r2SCAN and r2SCAN+rVV10 gives In(TeO3)Cl (space group P21/c, monoclinic) an ωLO,max of 803 cm-1. r2SCAN gives gasparite-(La) (LaAsO4) an ωLO,max of 911 cm-1. r2SCAN gives Si2ON2 (space group Cmc21, orthorhombic) an ωLO,max of 1228 cm-1. r2SCAN predicts that SrRh2(SeO3)4 (space group P2/m) has an ωLO,max of 829 cm-1. r2SCAN+rVV10 and PBEsol+U predicts that patrónite (VS4) has an ωLO,max of 566 cm-1. r2SCAN predicts that BaSO4 (space group Pnma, orthorhombic) has an ωLO,max of 1236 cm-1. r2SCAN predicts that scheelite-type CaZnF4 has an ωLO,max of 523 cm-1. r2SCAN and HSE06 gives LiRhF6 (space group R-3, rhombohedral) an ωLO,max of 714 cm-1. r2SCAN predicts that Na2CdCl4 (space group Pbam, orthorhombic) has an ωLO,max of 257 cm-1. r2SCAN predicts that AgMgF3 (space group Pnma) has an ωLO,max of 565 cm-1. r2SCAN gives BaAgF5 (space group P-1, triclinic) an ωLO,max of 617 cm-1. r2SCAN and HSE06 predicts that TlCuAsO4 (space group C2/c, monoclinic) has an ωLO,max of 900 cm-1.